We ran HSE06 (partly with r²SCAN force constants) + T-matrix and Boltzmann transport on a C atom occupying a Ga lattice site (CGa) in α-Ga$_2$O$_3$ (q = +1, C displaced from the lattice site, without electron-phonon scattering, isotropic average) (remark: the same calculation in r2SCAN missed its lab check on dopants that give free carriers; the defect's scattering is probably a little low) and found that its defect density required to reduce the lattice thermal conductivity by 10% at 300 K is 4.2e+19 cm⁻³ and its defect density required to reduce the lattice thermal conductivity by 50% at 300 K is 6.6e+20 cm⁻³.
When interstitial O in zinc-blende GaP (F-43m) (charge -2, no free-carrier scattering) is calculated with HSE06 (partly with r²SCAN force constants) + T-matrix and Boltzmann transport (remark: the same calculation in r2SCAN missed its lab check on dopants that give free carriers; the defect's scattering is probably a little low), the defect density required to reduce the lattice thermal conductivity by 10% at 300 K is 2.6e+18 cm⁻³ and the defect density required to reduce the lattice thermal conductivity by 50% at 300 K is 4.1e+19 cm⁻³.
We ran HSE06 (partly with r²SCAN force constants) + T-matrix and Boltzmann transport on a Si atom occupying an Al lattice site (SiAl) in w-AlN (charge state +1, free-carrier scattering neglected, directionally averaged) (remark: the same calculation in r2SCAN missed its lab check on dopants that give free carriers; the defect's scattering is probably a little low) and found that its defect density required to reduce the lattice thermal conductivity by 10% at 300 K is 9.1e+19 cm⁻³.
When a Ge atom occupying an In lattice site (GeIn) in cubic In$_2$O$_3$ (In(S$_6$) site, q = +1, without phonon-carrier scattering) is calculated with HSE06 (partly with r²SCAN force constants) + T-matrix and Boltzmann transport (remark: the same calculation in r2SCAN missed its lab check on dopants that give free carriers; the defect's scattering is probably a little low), the defect density required to reduce the lattice thermal conductivity by 10% at 300 K is 2.9e+20 cm⁻³.